First-principles data

| crystal | symmetry | case | theory | remark | result |
|---|---|---|---|---|---|
| InF3(01-12) | - | reaction In* + PEt3(g) → In(PEt3)* at a top In atom (originally bonded to 6 F), 1.17 nm² cell | RPBE//r²SCAN+rVV10 | not checked against measurements | energy change on ligand uptake -0.35 eV |
| Ru | Fm-3m | cleavage along the (311) plane, bulk interplanar distance at the cut d = 1.14 Å | r²SCAN | - | bonds cut per unit area of the cleavage plane 58.9 per nm²; longitudinal modulus along the plane normal 582 GPa |
| wurtzite BeO | P6<sub>3</sub>mc | B<sub>Be</sub>-H<sub>i</sub> pair, C1-symmetric defect with net charge -4 | HSE06 at r²SCAN's lattice | the structure may be metastable in r2SCAN | boron–hydrogen bond distance in the defect center 1.160 Å |
| H-terminated Ge(100)-(2×1), one H per dimer atom, after substituting Br for 6.3 H per nm² | - | reaction H(surface) + 1/2 Br2(g) → Br(surface) + 1/2 H2(g), A = 1.28 nm² per surface cell | r²SCAN+rVV10 | this method missed its lab check on metals | mean reaction energy between zero coverage and this coverage -1.33 eV |
| gaseous GaMeBr2 | - | name: dibromo(methyl)gallium | binary-encounter-Bethe (BEB) theory on G0W0 levels//ωB97X-D3(BJ) | not checked against measurements | Maxwellian-averaged ionization rate coefficient at an electron temperature of 2 eV 4.2e-16 m³/s; Maxwellian-averaged ionization rate coefficient at an electron temperature of 3 eV 3.5e-15 m³/s; Maxwellian-averaged ionization rate coefficient at an electron temperature of 5 eV 2.3e-14 m³/s; Maxwellian-averaged ionization rate coefficient at an electron temperature of 10 eV 1.1e-13 m³/s |
| elementary step CH<sub>3</sub>CHCHC(CH<sub>3</sub>)O* → CH<sub>3</sub>CCHC(CH<sub>3</sub>)O* + H* on the Al/Cu-terminated θ-CuAl<sub>2</sub>(101) surface | - | - | harmonic transition-state theory on RPBE//rev-vdW-DF2 | the surface itself rearranges | log10(k<sub>rev</sub>/s⁻¹) at 300 °C, per site at unit coverages 11.4 |
| α-cristobalite SiO2(101) with 4.9 single silanols per nm² | - | band of the bend of OH bonded to Si (mixed with the Si-O stretch of OH bonded to Si; motion of the slab's own bonds; the lower in wavenumber of 2 such; one mode per cell) at the reacting site after the step O-Ru(C5H5)* + H2O → O-Ru(OH)* + CpH (earlier: RuCp2 binds at O-H and loses Cp as CpH), 1.6 nm² cell | r²SCAN+rVV10 | not checked against measurements; the product may have lower forms | IR intensity per cell with the field normal to the surface 84 km/mol |
| complex of one oxygen vacancy and 2 hydrogen atoms near the interface of orthorhombic-phase Hf<sub>0.5</sub>Zr<sub>0.5</sub>O<sub>2</sub>(100) on amorphous Al<sub>2</sub>O<sub>3</sub> | - | z = 0.7 Å into amorphous Al<sub>2</sub>O<sub>3</sub>, with z = 0 at interface 1 | HSE | one site in one model; a metastable level; this method missed its lab check | ε(+2/+1) − E<sub>VBM</sub> (orthorhombic Hf<sub>0.5</sub>Zr<sub>0.5</sub>O<sub>2</sub>) 5.00 eV; ε(+1/0) − E<sub>VBM</sub> (orthorhombic Hf<sub>0.5</sub>Zr<sub>0.5</sub>O<sub>2</sub>) 2.68 eV |
| hydroxylated Al<sub>2</sub>O<sub>3</sub>(0001) of the α phase, with 15.3 bridging OH groups per nm² | - | reaction O-H* + LaCp3 → O-La(C5H5)2* + CpH (first ligand exchange), lateral cell size 1.37 nm² | rev-vdW-DF2//r²SCAN+rVV10 | r2SCAN+rVV10 missed its lab check on barriers | E(TS) − E(adsorbed reactants) 1.33 eV; saddle-point energy relative to the reactant asymptote 0.04 eV; reverse barrier from the adsorbed products 1.02 eV; overall energy barrier including desorption (largest rise from any state to a subsequent one) 1.33 eV |
| clean MgO(100) surface | - | etch step SOCl2(g) → Cl (on 1 Mg) + SOCl (on 2 Mg and 1 O), with the surface's Mg-O parted (SOCl2 breaking its S-Cl bond), 1.41 nm² slab model | r²SCAN+rVV10 | so low a frequency is only rough | lower bound on the magnitude of the TS imaginary frequency 99 cm⁻¹ |
| amorphous Ga<sub>2</sub>O<sub>3</sub> (a-Ga<sub>2</sub>O<sub>3</sub>) | - | 15 non-hydroxyl O atoms (those within 4 Å of the defect) at interstitial H (charge +1; as a hydroxyl; nearest metals Ga at 2.3 Å, Ga at 2.4 Å, Ga at 2.4 Å, Ga at 2.5 Å and Ga at 2.9 Å) | r²SCAN | not checked against measurements; a learned potential made the glass; without the cell's charged background, about 0.2 eV higher per unit of positive charge | initial-state ⟨E<sub>B</sub>(defect) − E<sub>B</sub>(no defect)⟩ for the O 1s level of the same atoms 0.28 eV |
| monoclinic ZrO<sub>2</sub> | - | point defect Cd<sub>Zr</sub>, total magnetic moment 1 μB for q = -1 and 0 μB for q = -2 | r²SCAN | one charge is never the lowest (negative U); this method missed its lab check | E(-/2-) - E<sub>VBM</sub> 0.44 eV; E<sub>CBM</sub> - E(-/2-) 3.71 eV |
| amorphous Ga-Zn-O with Ga:Zn = 1:5 | - | O atom (of a hydroxyl; neighbours Ga at 1.90 Å (which has 4 O), Zn at 2.08 Å (4 O), Zn at 2.26 Å (5 O); H at 1.012 Å; 1.01 Å from the defect) at interstitial H (charge +1; as a hydroxyl; nearest metals Ga at 2.4 Å, Zn at 2.4 Å, Zn at 2.5 Å, Ga at 2.6 Å and Zn at 2.7 Å), spectrum broadened by 1 eV, photon energies calibrated using the experimental ZnO peak | LAK with a full core hole on r²SCAN geometries | such values missed their lab check; a learned potential made the glass | O K-edge absorption threshold (taken at a cross-section of 0.25 Mb) 534.07 eV; E<sub>centroid</sub> (O K-edge XAS, 528–548 eV) 539.62 eV; energy position of peak 1 of 2 in the O K-edge X-ray absorption near-edge structure 537.8 eV; O K-edge NEXAFS peak energy (2nd peak out of 2) 539.9 eV |
| amorphous Ir<sub>45</sub>Ta<sub>55</sub> with one Ir atom replaced by Hf | - | site average | RPBE on r²SCAN geometries | not checked against measurements; a learned potential made the glass; only 1 site gave a value; sites were chosen for an easy hop of the host's atom | dopant–vacancy pair binding energy, adjacent Ir vacancy, positive if attractive -0.06 eV |
| palladium solute at the Σ11[1-10](332) symmetrical tilt grain boundary in face-centered cubic copper | - | solute coverage of one atom per 1.20 nm² | RPBE | only its sign in r2SCAN was checked against measurements | Rice-Wang change in work of separation per solute atom, solute at its most stable site on either fracture surface (negative if embrittling) 0.06 eV |
| the reactant complex of the gas-phase protolysis MoOCl3 + (CH3)2NNH2 → MoO(CH3N(CH3)NH)Cl2 + HCl | - | doublet | ωB97X-D3(BJ) | - | d(Mo–Cl) for the bond broken by the reaction 2.31 Å; Mayer bond order for the molybdenum–chlorine bond that undergoes cleavage in the reaction 0.92; d(H–N) for the bond broken by the reaction 1.02 Å; Mayer bond order for the hydrogen–nitrogen bond that undergoes cleavage in the reaction 0.97; r(Mo–N) for the bond made in the reaction 2.29 Å; Mayer bond order of the new Mo–N bond made by the reaction 0.44 |
| clean rutile SnO<sub>2</sub>(110) surface | - | ligand transfer O* + SiF4 → O-SiF3* + F*, which hands F to a top Sn atom (originally bonded to 5 O), A = 1.29 nm² per surface cell | r²SCAN+rVV10 | sensitive to the slab's thickness | equilibrium length of the newly formed F-Sn bond in the optimized product structure 1.93 Å; equilibrium length of the newly formed Si-O bond in the optimized product structure 1.63 Å |
| anatase TiO2 | I41/amd | interstitial Pt, in the lowest form on its migration path | GGA-PBEsol | not checked against measurements | lowest diagonal component of the elastic dipole tensor in its principal axes, for charge state +2 and a Fermi level at the valence band edge (positive if it swells the crystal) 11.6 eV; intermediate principal value of the elastic dipole tensor (positive = expansive) for charge state +2, Fermi level at the VBM 13.6 eV; elastic dipole tensor, max. principal value (q = +2, E<sub>F</sub> at VBM, > 0 for expansion) 13.6 eV |
| monoclinic HfO<sub>2</sub> | - | Zr<sub>Hf</sub>-Li<sub>i</sub> pair, q = +1 | r²SCAN | - | Bader effective charge of an individual O atom at a distance of 1.3 Å from the defect center -1.35 e; Bader effective charge of an individual O atom at a distance of 1.5 Å from the defect center -1.33 e; Bader effective charge of an individual O atom at a distance of 2.3 Å from the defect center -1.30 e; Bader effective charge of an individual O atom at a distance of 2.5 Å from the defect center -1.35 e; Bader effective charge of an individual O atom at a distance of 2.6 Å from the defect center -1.39 e; mean QTAIM charge q(Hf) of 2 atoms 2.7 Å from the centre of the defect 2.63 e |
| a single Zn adatom on Ni(100) | - | - | RPBE | - | shortest distance to an Ni atom at the transition state of the lowest-barrier hop 2.40 Å; height h at the TS of the most favorable hop, above the top atom of the clean surface 2.02 Å; QTAIM (Bader) charge at the saddle point of the lowest-barrier hop 0.19 e; absolute value of the Hirshfeld-projected spin moment on the adatom, easiest-hop TS 0.02 μB |
| hydrolytic cleavage of the silicon–oxygen bond of the SiO<sub>2</sub> model compound Si(OSiH<sub>3</sub>)<sub>2</sub>F-OSiH<sub>3</sub> facilitated by aqueous H<sub>3</sub>PO<sub>4</sub> | - | 3 extra explicit H2O, [etchant] = 1 M, associative pathway | ωB97M-V/SMD//B3LYP-D4 | this method missed its lab check | common logarithm of the transition-state theory (TST) rate per bond per second in 1 molar etchant at 25 °C 1.9; log10 k<sub>Eyring</sub> (second order, per bond, k in L mol⁻¹ s⁻¹, dilute limit, 25 °C) 1.9 |
| oxygen interstitial near the heterointerface of an amorphous Al<sub>2</sub>O<sub>3</sub> film on amorphous In<sub>3</sub>GaZn<sub>2</sub>O<sub>8</sub> | - | a-Al<sub>2</sub>O<sub>3</sub>, 1.4 Å from interface 2, neighbours 1 Al + 2 O at q = +2, 3 Al + 1 In at q = -2 | HSE | one site in one model; a metastable level; includes a wider rearrangement of the stack; this method missed its lab check; includes rebonding | ΔQ = (Σ m<sub>i</sub> ΔR_i²)^½ between charge states -1 and -2 7.4 amu^½ Å |
| 4H-SiC | - | V<sub>Si</sub>-F<sub>i</sub> pair, quasi-cubic Si site, spin moment 2 μB in charge state -1 and 1 μB in charge state -2 | r²SCAN | the spin is unsure; this method missed its lab check | E(-/2-) - E<sub>VBM</sub> 2.17 eV; E<sub>CBM</sub> - E(-/2-) 0.44 eV |
| gaseous TiH(iPr)2 | - | name: hydridodiisopropyltitanium | ωB97M-V//ωB97X-D3(BJ) | not checked against measurements | EA (adiabatic, to the rearranged anion) 0.63 eV |
| amorphous In-Ga-Zn oxide (In:Ga:Zn = 2:1:2) | - | Ga atom (bonded to 5 O at 1.87 to 2.01 Å), defect-free, quenched sample 7 | r²SCAN with semicore states | such values missed their lab check; a learned potential made the glass | nuclear quadrupole coupling constant C_Q of ⁷¹Ga 12.5 MHz |
| β-Si<sub>3</sub>N<sub>4</sub>(0001) surface bearing 6.0 NH<sub>2</sub> and 6.0 NH per nm², with 0.7 HF per nm² adsorbed | - | reaction HF(g) → HF(surface, split or whole), A = 1.50 nm² per surface cell | HSE06//r²SCAN+rVV10 | not checked against measurements | mean reaction energy between zero coverage and this coverage -1.15 eV |
| the reaction HCN* → CN* + H* on Ir(100) | - | - | harmonic transition-state theory on r²SCAN+rVV10//rev-vdW-DF2 | the same calculation in rev-vdW-DF2 missed its lab check on barriers | decadic logarithm of the forward rate coefficient in s⁻¹ at 200 °C 7.4; decadic logarithm of the forward rate coefficient in s⁻¹ at 300 °C 8.4; decadic logarithm of the forward rate coefficient in s⁻¹ at 400 °C 9.2; log10(k<sub>rev</sub>/s⁻¹) at 300 °C, per site at unit coverages 5.8; log10 of the reactive sticking coefficient at 300 °C 0.0 |
| the reaction MoF5* + Si* → MoF4* + SiF* on Mo(110) precovered with 10.7 Si per nm² | - | 1.12 nm² cell | r²SCAN+rVV10//rev-vdW-DF2 | the same calculation in rev-vdW-DF2 missed its lab check on clean surfaces' barriers; a ligand has nearly left the adsorbed molecule; an adsorbed state may be short-lived; the surface itself rearranges; the path may rise further; only an estimate, as no saddle converged | transition-state energy relative to the separately adsorbed reactants 1.56 eV |
| zinc-blende InP | F-43m | In on P's site, charge +3, spin 1/2, about Cs symmetry, nucleus: In with 4 P at 2.54 to 2.61 Å, 5.8 Å from the atom with the most spin, mean of 2 alike | r²SCAN on HSE06 geometries | this charge is never the stable one | Voronoi spin population of the atom 0.017 electrons |
| amorphous In-Ga oxide (In:Ga = 3:1) | - | O atom (bonded to 2 In and 1 Ga; 3.70 Å from the defect) at interstitial H (charge -1; as a hydroxyl; nearest metals Ga at 2.4 Å, In at 2.6 Å, In at 2.7 Å, In at 2.8 Å and In at 2.9 Å) | r²SCAN | not checked against measurements; a learned potential made the glass; metals trap two of the electrons, and in HSE06 such forms are almost never as stable as charge +1; includes a lasting rearrangement of the glass; without the cell's charged background, about 0.2 eV higher per unit of positive charge; with the core hole its sign may differ | initial-state chemical shift of the O 1s binding energy from its mean in the defect-free film 0.48 eV; initial-state oxygen 1s core-electron binding energy minus that of the same atom without the defect 0.13 eV |
| a bilayer of GaSe-type GaInS2 (S-In-Ga-S from the bottom) on GaSe in AbbA AccA stacking | - | sites lettered from the bottom, anions in capitals, strained to a common lattice | rev-vdW-DF2 | not checked against measurements; sensitive to the choice of valence shells | energy referenced to the AbbA BaaB stacking configuration 67.19 meV per unit cell; van der Waals gap (distance between facing atomic planes) 3.741 Å |
| (0001)-oriented wurtzite Al<sub>0.86</sub>Sc<sub>0.14</sub>N between short-circuited nitrogen-terminated NbN(111) electrodes | - | film thickness 8 cation layers, ordered zigzag chains of the minor cation, B1-NbN constrained to the film's in-plane lattice, one domain | LDA on r²SCAN+rVV10 geometries | the same calculation in r2SCAN+rVV10 missed its lab check; an electrode reconstructed; an interface reacted; includes any change in the interface's bonding | electron barrier change ΔΦ<sub>n</sub> upon polarization switching (away from the electrode minus toward it) 0.56 eV |